Simulation summary

At the r2SCAN level, Cr₃Pt₃Au₂ (Cmmm) (remark: not the ground state) shows a mean distance from Au to its 12 nearest neighbours of 2.813 Å.
At the r2SCAN level, Nb4SnAuC2 (C2/m) shows a mean distance from Au to its 12 nearest neighbours of 3.076 Å and a mean distance from Sn to its 12 nearest neighbours of 3.084 Å.
According to r2SCAN, Pd₃Cu₃Au₂ (Cmmm) has a mean distance from Au to its 12 nearest neighbours of 2.734 Å.
At the r2SCAN level, Mg₂Pd₅Au₅ (C2/m) shows a mean distance from Au to its 12 nearest neighbours of 2.840 Å.
According to r2SCAN, Cr₃Pt₂Au₃ (Cmmm) (remark: not the ground state) has a mean distance from Au to its 12 nearest neighbours of 2.839 Å.
According to PBEsol, Ir₂Ni₁₀CuAu₃ (Pmmm) has a mean distance from Au to its 12 nearest neighbours of 2.599 Å.
At the PBEsol level, Mn₂Pd₃Au₆ (C2/m) shows a mean distance from Au to its 12 nearest neighbours of 2.815 Å.
At the PBEsol level, Mg₃Pd₂Au₄Zn₃ (Imm2) shows a mean distance from Au to its 12 nearest neighbours of 2.870 Å.